CH₂CH₂CH₂CH₂CHCH ring adsorbed on Cu(111) by optB88-vdW//rev-vdW-DF2 (remark: the same calculation in rev-vdW-DF2 missed its lab check) -> adsorption energy E_ads (negative = bound) -0.71 eV, reaction energy of formation from gaseous CH₄ and gaseous H₂ 4.50 eV
HCl on an amorphous Al₂O₃ film surface with [OH] = 7.2 nm⁻², molecular adsorption, coverage 0.90 nm⁻² by RPBE-D3//r²SCAN+rVV10 (remark: not checked against measurements; one small patch, and a learned potential made the glass; the surface is metastable, as it has a lower form; at best metastable, as a reacted form is lower in r2SCAN+rVV10) -> adsorption energy (negative if bound) -0.50 eV
ZnEt2 adsorbed on a free monolayer of MoS2, coverage 0.72 per nm², intact by RPBE-D3//r²SCAN+rVV10 (remark: not checked against measurements) -> adsorption energy (negative if bound) -0.61 eV
EtOH adsorbed on a free monolayer of WSe2, molecular adsorption, coverage 0.66 nm⁻² by HSE06-D3//r²SCAN+rVV10 (remark: not checked against measurements) -> adsorption energy (negative if bound) -0.38 eV
Al(CH3CH(CH2)CH3)2Br adsorbed on Al/Sc-terminated Al3Sc(111) by r²SCAN+rVV10//rev-vdW-DF2 (remark: the same calculation in rev-vdW-DF2 missed its lab check) -> adsorption energy E_ads (negative = bound) -1.98 eV, energy of formation from Al(s), HBr(g), CH₄(g) and H₂(g) 2.62 eV
HCN adspecies on the Si termination of NbSi₂(101̄2) by optB88-vdW//rev-vdW-DF2 (remark: the same calculation in rev-vdW-DF2 missed its lab check) -> adsorption energy E_ads (negative = bound) -2.12 eV, formation energy w.r.t. CH₄(g) + NH₃(g) + H₂(g) 0.97 eV
HfCp(NMe2)3 adsorbed on fluorinated monoclinic HfO2(-111), with 18.3 F per nm², molecular adsorption, coverage 0.76 nm⁻² by rev-vdW-DF2//r²SCAN+rVV10 (remark: not checked against measurements; the surface is metastable, as it has a lower form; a bond of the surface opens) -> adsorption energy (negative if bound) -1.72 eV
SiF3I adsorbed on Si-terminated MnP-type RhSi(011) (axes b < a < c) by rev-vdW-DF2 (remark: this method missed its lab check) -> adsorption energy E_ads (negative = bound) -0.45 eV, energy of formation from HF(g), SiH₄(g), HI(g) and H₂(g) -4.88 eV
CH₃CH₂CH₂N(CH₃)CH₃ adsorbate on the Ni/Si-terminated NiSi(111) facet by r²SCAN+rVV10//rev-vdW-DF2 (remark: the same calculation in rev-vdW-DF2 missed its lab check) -> adsorption energy E_ads (negative = bound) -1.65 eV, formation energy w.r.t. CH₄(g) + NH₃(g) + H₂(g) 2.69 eV
adsorbed RuO₄ on clean TiN(100), molecular adsorption, coverage 0.86 nm⁻² by rev-vdW-DF2 (remark: the same calculation in r2SCAN+rVV10 missed its lab check; partly dissociated, with a bond stretched by over 18%) -> adsorption energy (negative if bound) -7.29 eV
C₂H₂/C54-TiSi₂(111) (Si-terminated) by rev-vdW-DF2 (remark: this method missed its lab check) -> adsorption energy E_ads (negative = bound) -2.47 eV, reaction energy of formation from gaseous CH₄ and gaseous H₂ 2.04 eV
SiH3(NiPr2) adsorbed on bare MgO(100), coverage 0.71 per nm², intact by HSE06-D3//r²SCAN+rVV10 (remark: not checked against measurements) -> adsorption energy (negative if bound) -1.50 eV
HF adsorbed on Ge(100)-(2×1), with one SH and one H on each dimer, and every SH on the same side of the row, coverage 0.78 per nm², intact by ωB97M-V//r²SCAN+rVV10 (remark: not checked against measurements) -> adsorption energy (negative if bound) -0.49 eV
Zn(ads) on Co(0001) by optB88-vdW//rev-vdW-DF2 (remark: the same calculation in rev-vdW-DF2 missed its lab check) -> adsorption energy E_ads (negative = bound) -1.36 eV, formation energy relative to the Zn bulk phase -0.30 eV
GaMe3 adsorbed on Si(100)-(2×1), with one NH2 and one H on each dimer, and every NH2 on the same side of the row, molecular adsorption, coverage 0.85 nm⁻² by ωB97M-V//r²SCAN+rVV10 (remark: not checked against measurements) -> adsorption energy (negative if bound) -1.01 eV
CpH adsorbed on bare Ru(0001), molecular adsorption, coverage 0.99 nm⁻² by r²SCAN+rVV10 (remark: this method missed its lab check) -> adsorption energy (negative if bound) -2.69 eV